S substituting for Al at the Σ3 (112)[1-10] symmetric tilt grain boundary in L12 Al3Sc (one solute atom per 1.64 nm²) was studied in RPBE (remark: not checked against measurements; the cut leaves faces that lie above the crystal's plain ones), where its Rice-Wang change in cleavage work per impurity atom (negative when embrittling), impurity left in place on cleavage equals -1.34 eV.
Within B2GP-PLYP-D3(BJ)//ωB97X-D3(BJ), the gas-phase dissociative electron attachment e⁻ + InMe2(nBu) → InMe(nBu)⁻ + CH3 (remark: not checked against measurements) is found to have a thermochemical threshold at 0 K of 1.38 eV.
CH$_3$N(C)CH$_2$CN(CH$_3$)CH$_3$ adsorbed on the Ni(111) surface was studied in rev-vdW-DF2, where its Bader net charge Q$_{ads}$ equals -0.51 e, its ΔΦ$_{ads}$ at an area of 0.85 nm² per adsorbate equals -1.74 eV and its largest harmonic frequency of the adsorbed species equals 3034 cm-1.
A W atom (in C10H24N3W; bonded to 3 N, and to O of the surface) of the adsorbed product of the step O-H* + W(NtBu)2(NMe2)2 → O-W(NtBu)2(NMe2)* + HNMe2 on α-cristobalite SiO$_2$(101) with 4.9 Q³ silanols/nm² (coverage 0.61 per nm²) was studied in r2SCAN ΔSCF on r2SCAN+rVV10 geometries (remark: its lab check passed, but had no case like this; its calibration, in a metal, may not carry over; the product may have lower forms; less sure for a transition metal in a compound), where its BE(W 4f7/2) relative to E$_{vac}$ of the surface prior to adsorption (single-line experimental calibration) equals 39.04 eV.
Within HSE06 hybrid DFT, the O$_{N}$–V$_{N}$ center in β-Si$_3$N$_4$ (charge +1, spin 1/2, on the N site with 3 Si at a mean 1.73 Å and the N site with 3 Si at a mean 1.74 Å, about Cs symmetry, nucleus: N with 3 Si at 1.75 to 1.77 Å, 3.89 Å from the atom with the most spin) (remark: this charge is never the stable one) is found to have a principal component of A(¹⁴N) with the smallest absolute value of 2.42 MHz, a nitrogen-14 hyperfine interaction tensor eigenvalue with the middle absolute value of 2.43 MHz, a largest-magnitude principal value of the ¹⁴N hyperfine tensor of 3.34 MHz and a core spin-polarisation contribution to the ¹⁴N Fermi contact term of -0.08 MHz.
Within transition-state theory on ωB97M-V//r2SCAN+rVV10, the reaction O-H* + Hf(NMe2)4 → O-Hf(NMe2)3* + HNMe2 (Hf(NMe2)4 = tetrakis(dimethylamido)hafnium) at a full inhibitor layer of trimethoxy(propyl)silane (bound by Si(nPr)(OMe)3 + H* → SiC5H13O2* + CH4O; 2.5 per nm²), less one molecule per cell, on a-HfO$_2$ with a surface OH coverage of 6.7 per nm² (1.19 nm² cell, gas at 10 Pa) (remark: not checked against measurements; from a constrained structure, not a true saddle; one patch of a glass that a learned potential made; the top may be a constrained point on the way into the layer; with estimated vibrations) is found to have a base-10 logarithm of the per-site net rate in s⁻¹ at 150 °C, assuming no competing reactions of -4.8, a base-10 logarithm of the per-site net rate in s⁻¹ at 250 °C, assuming no competing reactions of -5.3 and a base-10 logarithm of the per-site net rate in s⁻¹ at 350 °C, assuming no competing reactions of -5.7.
Within HSE06 on r2SCAN geometries, a Zn atom (bonded to 4 O; to 3 O without the defect; 3.88 Å from the defect) at an O vacancy holding one H (charge -1; as H on metal; the missing O was bonded to 1 Ga and 2 Zn; nearest metals Ga at 1.5 Å, Zn at 1.7 Å, Zn at 1.8 Å, Zn at 2.7 Å and Ga at 3.3 Å) in amorphous multicomponent oxide with In, Ga and Zn cations in a mole ratio of 1:3:6 (remark: such values missed their lab check; a learned potential made the glass; metals trap two of the electrons, and in HSE06 such forms are almost never as stable as charge +1) is found to have a ⁶⁷Zn C_Q of 27.9 MHz.
oxygen vacancy containing a single hydrogen atom, low-density amorphous InGaZnO$_4$, 5.53 g/cc (mean over sites, Fermi level at the conduction band minimum, against ½O2 and ½H2) was studied in HSE06 (relaxed in HSE06) (remark: a learned potential made the glass; not checked against measurements; some of its traps are shallow in r2SCAN, and may ionise in a larger cell), where its defect formation energy E^f[X^q] for q = -1 equals 3.97 eV.
An In atom (bonded to 5 O; 2.59 Å from the defect) at an O vacancy holding one H (charge +1; as H on metal; the missing O was bonded to 2 In and 1 Ga; nearest metals Ga at 1.6 Å, In at 2.2 Å, In at 2.6 Å, In at 3.2 Å and In at 3.6 Å) in amorphous multicomponent oxide with In, Ga and Zn cations in a mole ratio of 3:1:1 was studied in r2SCAN meta-GGA (remark: not checked against measurements; a learned potential made the glass; without the cell's charged background, about 0.2 eV higher per unit of positive charge; with the core hole its sign may differ), where its initial-state indium 1s core-electron binding energy minus its mean value in the film without defects equals 0.76 eV and its In 1s BE shift (initial state only, same atom, defective minus pristine) equals 0.30 eV.
the reaction chain-C6* → CCCC* + C2* on Si-terminated NbSi2(10-12) (chain-C6: a chain of bare carbon atoms) was studied in r2SCAN+rVV10//rev-vdW-DF2 (remark: the same calculation in rev-vdW-DF2 missed its lab check), where its forward activation barrier from the adsorbed reactant equals 0.98 eV.
Within harmonic transition-state theory on rev-vdW-DF2, the reaction Ru(CH3C(CH2)CC(CH2)CH3)(EtCp)* → Ru(EtCp)* + CH3C(CH2)CC(CH2)CH3* on Ru(10-11) (remark: this method missed its lab check on barriers) is found to have a log10 of the forward rate coefficient in s⁻¹ at 200 °C of 10.0, a log10 of the forward rate coefficient in s⁻¹ at 300 °C of 10.6, a log10 of the forward rate coefficient in s⁻¹ at 400 °C of 11.0 and a base-10 logarithm of the per-site reverse rate constant in s⁻¹ at 300 °C and unit coverages of 3.7.
An In atom (neighbours O at 2.08, 2.09, 2.12, 2.14 and 2.24 Å; nearest metal Zn at 3.12 Å; 4.13 Å from the defect) at an O vacancy (charge +1; the missing O was bonded to 1 In and 2 Ga; nearest metals Ga at 1.8 Å, In at 1.9 Å, Ga at 2.8 Å, Ga at 3.2 Å and Ga at 3.6 Å) in amorphous multicomponent oxide with In, Ga and Zn cations in a mole ratio of 2:3:1 was studied in LAK on r2SCAN geometries (remark: not checked against measurements; a learned potential made the glass; the isotropic part lacks core polarization; this form is never the stable one in HSE06), where its isotropic ¹¹⁵In HFCC equals -34.1 MHz, its principal hyperfine parameter A$_{ii}$ of ¹¹⁵In (smallest in magnitude) equals -33.7 MHz, its principal hyperfine parameter A$_{ii}$ of ¹¹⁵In (second largest in magnitude) equals -34.1 MHz and its ¹¹⁵In hyperfine interaction along the principal axis of strongest coupling equals -34.5 MHz.
Within RPBE//rev-vdW-DF2, the step MoF$_5$* + B* → MoF$_4$* + BF* on Mo(110) with a preadsorbed B coverage of 23.2 nm⁻² (1.12 nm² cell) (remark: an adsorbed state may be short-lived; a ligand has nearly left the adsorbed molecule; the barrier may be too high, as the path starts above the reactants' lowest state; only an estimate, as no saddle converged) is found to have a reverse E$_a$ relative to isolated adsorbed products of 2.83 eV.
Within harmonic transition-state theory on RPBE//rev-vdW-DF2, loss of one H atom from adsorbed CHNH$_2$ to the surface, forming CNH$_2$* and H*, on Al-terminated Al$_3$Ti(110) is found to have a log10 of the forward rate coefficient in s⁻¹ at 200 °C of 7.5, a log10 of the forward rate coefficient in s⁻¹ at 300 °C of 8.5, a log10 of the forward rate coefficient in s⁻¹ at 400 °C of 9.3 and a base-10 logarithm of the per-site reverse rate constant in s⁻¹ at 300 °C and unit coverages of 10.5.
the formation of NbF$_4$ and SiH$_3$F from NbF$_5$ and SiH$_3$ via gas-phase abstraction was studied in ωB97X-D3(BJ), where its 298 K reaction entropy at 1 bar equals 14.7 J/(mol K) and its ΔZPVE from reactants to products equals 7.7 kJ mol⁻¹.
the gas-phase reaction Ni(dmap)2 + NH3 → Ni(NH2)(dmap) + Hdmap (dmap: 1-dimethylamino-2-propoxo) was studied in CCSD(T)//ωB97M-V (remark: not checked against measurements; the saddle lies below the separated products; a ground state's spin is unsure; the products need a change of spin; the barrier from the reactants' complex may be much higher), where its single-step enthalpy of the transition state relative to separated reactants at 298 K equals 95.9 kJ mol⁻¹.
Within CCSD(T)//PBE0-D3(BJ), the gas-phase reaction BiH2Et → BiH2 + Et (remark: not checked against measurements) is found to have a BDE at 298 K of 194.5 kJ mol⁻¹.
the gas-phase reaction [AlH2(OH)]2 → 2 AlH2(OH) was studied in PBE0-D3(BJ) (remark: not checked against measurements), where its heat of dissociation at 298 K equals 232.0 kJ mol⁻¹ and its entropy of reaction, ΔS$_{rxn}$ (T = 298 K, P = 1 bar) equals 183 J/(mol K).
Within DFT-LDA, polar orthorhombic HfO$_2$ doped with 6.25% Sc (cation-site basis) with both compensating (1.56%) and uncompensated (1.56%) vacancies on the O sites (stress-free, one quasi-random Hf30Sc2O62 cell, uniform polarization reversal through the tetragonal structure) (remark: the same calculation in r2SCAN+rVV10 missed its lab check; real films switch at far lower fields) is found to have a forward intrinsic coercive field (maximum-slope estimate from the switching path) of 15.6 MV/cm and an intrinsic E$_c$ from the steepest slope of the path (backward) of 14.5 MV/cm.
Within ωB97M-V//ωB97X-D3(BJ), gaseous RuMe2 (name: dimethylruthenium) is found to have a Ru 4d character of the orbital vacated on vertical ionization of 94 %, a H 1s character of the orbital vacated on vertical ionization of 5 % and a r$_{rms}$ of the orbital vacated on vertical ionisation of 1.2 Å.
interstitial H near the interface of SiO$_2$ with the polar 4H-SiC faces, (0001) and (000-1) (4.6 Å into the 4H-SiC from interface 1, the Si face, (0001), of 4H-SiC against SiO2, bonded to 1 C + 1 Si at charge +1, bonded to 3 Si at charge -1) was studied in HSE06 hybrid DFT (remark: one site in one model; a metastable level; this method missed its lab check), where its Franck–Condon level for 0 → +1 above the valence band top of 4H-SiC equals 1.72 eV, its relaxation energy after the vertical transition from charge 0 to +1 equals 0.59 eV and its mass-weighted displacement ΔQ between charge states +1 and 0 equals 1.8 amu^½ Å.
An N atom (bonded to 2 Si at 1.74 to 1.76 Å and 1 Ga at 1.90 Å; 3.0 Å from the defect's centre; 1.1 Å into the amorphous Si3N4 from the interface at the Ga face (0001) of GaN) at an N vacancy (charge +1; 1.4 Å into the GaN from the interface at the Ga face (0001) of GaN) in a stack of Si$_3$N$_4$ on polar GaN surfaces was studied in PBEsol ΔSCF on HSE06 geometries (remark: atoms' shifts narrowly missed their lab check; one small model of the interface), where its N 1s binding energy shift with respect to the same atom without the defect equals 0.41 eV, its N 1s binding-energy shift excluding final-state screening, vs. the same atom with no defect equals 0.57 eV and its final-state contribution to the N 1s core-level shift relative to the same atom without the defect equals -0.16 eV.
the reaction Rh(acac)* + H* → Rh* + Hacac* on Rh(211) (Hacac: acetylacetone (enol), acac: acetylacetonate) was studied in r2SCAN+rVV10//rev-vdW-DF2 (remark: this method puts whole depositions too far uphill; the slab's lower magnetic state isn't used), where its ΔE$_r$ (each adsorbed species calculated separately) equals 0.37 eV.
the gas-phase dissociative electron attachment e⁻ + InMeI2 → InMeI + I⁻ was studied in r2SCAN-D4//ωB97X-D3(BJ) (remark: not checked against measurements), where its thermochemical threshold at 0 K equals -0.23 eV.
The reaction HfCp2Me2 → Hf(C5H5)2Me* + Me* (HfCp2Me2 = bis(cyclopentadienyl)dimethylhafnium) on W (110), bare (1.13 nm² cell, gas at 10 Pa) was studied in transition-state theory on r2SCAN+rVV10 (remark: this method missed its lab check on sticking probabilities; the adsorbed molecule has a nearly broken bond), where its Arrhenius parameter E$_a$ for the rate constant from the adsorbed state at 250 °C equals 1.98 eV, its log10 of the frequency factor for reaction of the adsorbed molecule in s⁻¹ at 250 °C equals 13.4, its log10 of the first-order rate constant for reaction of the adsorbed species, in s⁻¹, at 250 °C equals -5.6 and its log10 of the forward turnover frequency in s⁻¹ at 250 °C, neglecting the reverse reaction equals -5.6.
Within HSE06 hybrid DFT, Ru_Pt in free-standing monolayer 1T-PtS$_2$ (remark: a charge is only barely stable; such values missed their lab check) is found to have a (+1/0) CTL above the VBM of 0.07 eV, a donor ionization energy (+1/0) of 2.61 eV and a vacuum-aligned ε(+1/0) of -6.94 eV.
The reaction Mo(cht)(CO)3 → Mo(cht)(CO)2* + CO (Mo(cht)(CO)3 = tricarbonyl(cycloheptatriene)molybdenum) on a-Ta$_2$O$_5$ with a surface OH coverage of 4.7 per nm² (1.27 nm² cell) was studied in optB88-vdW//r2SCAN+rVV10 (remark: not checked against measurements; one patch of a glass that a learned potential made; other bonds change too; the slab has a lower form), where its ΔE, separated reactants → adsorbed products equals -0.68 eV, its ΔE$_{rxn}$ (separated reactants → separated products) equals -0.15 eV and its E$_{des}$ of the gaseous product equals 0.53 eV.
polar orthorhombic (Pca21) ZrO2 with Cr on 12.5% of the cation sites and compensating vacancies on 3.12% of the O sites (stress-free, one quasi-random Zr28Cr4O62 cell, single domain, axis 1 the long one and 3 along the polarization as counted from fluorite) was studied in r2SCAN meta-GGA (remark: not checked against measurements), where its piezoelectric tensor component e$_{33}$ equals -1.02 C/m2, its piezoelectric tensor component e$_{31}$ equals -1.06 C/m2, its piezoelectric tensor component e$_{32}$ equals -1.33 C/m2, its piezoelectric tensor component e$_{15}$ equals -0.11 C/m2 and its piezoelectric tensor component e$_{24}$ equals 0.62 C/m2.
The reaction Ga* + 3 F* + 3 HCOOH(g) → Ga vacancy + Ga(HCOO)3(g) + 3 HF(g) at a top Ga atom (originally bonded to 3 F and 2 O) on fluorinated (010)-oriented beta-phase Ga$_2$O$_3$, fluorine areal density 11.6×10¹⁴ cm⁻² (1.37 nm² cell) was studied in rev-vdW-DF2//r2SCAN+rVV10 (remark: r2SCAN+rVV10 missed its lab check on which materials etch; the surface is metastable, as it has a lower form), where its overall reaction energy per removed atom equals 3.46 eV.
Within r2SCAN+rVV10, the reaction SiMe2(C2H4CF3)(NMe2) → SiMe2(C2H4CF3)* + NMe2* (SiMe2(C2H4CF3)(NMe2) = (dimethylamino)dimethyl(3,3,3-trifluoropropyl)silane) on Cu (111), bare (0.88 nm² cell) (remark: crowded by its periodic images) is found to have a Si–N separation at the saddle point for the bond that breaks of 2.42 Å and a lower bound on the imaginary frequency of the transition state of 149 cm-1.
Within LAK on r2SCAN+rVV10 geometries, Mo-site-doped 2H-MoS$_2$ (P63/mmc) with an atomic ratio Ta/(Mo + Ta) of 2% (3.7×10²⁰ cm⁻³) (bulk layered crystal, periodic array of neutral dopants, at the undoped r2SCAN+rVV10 lattice, no spin-orbit coupling) (remark: not checked against measurements) is found to have a v$_{doped}$/v$_{undoped}$ (band velocity at the Fermi surface, supercell folding corrected) of 0.97, a fraction of spectral weight remaining in the unfolded band at the Fermi surface (FS) of 87 %, a Ta-projected weight of the band at E$_F$ of 3.0 % and a host band weight on the substitution site before doping (at the Fermi surface) of 1.4 %.
strontium- and fluorine-doped TiO$_2$ anatase (1 Sr in place of titanium and 2 F in place of oxygen in 16 formula units) (lowest arrangement found, stress-free, space group P-4m2, the ideal anatase cell's axes a ≤ b) was studied in DFT-LDA (remark: the same calculation in r2SCAN+rVV10 missed its lab check), where its soft-mode frequency along the a axis equals 246 cm-1, its b-axis soft-mode frequency equals 246 cm-1, its wavenumber of the soft transverse optical phonon polarised along c equals 316 cm-1, its fractional soft-mode contribution to ε$_{ion}$ along a equals 0.20, its soft-mode share of the b-axis lattice permittivity equals 0.20 and its soft-mode fraction of the ionic dielectric constant along c equals 0.42.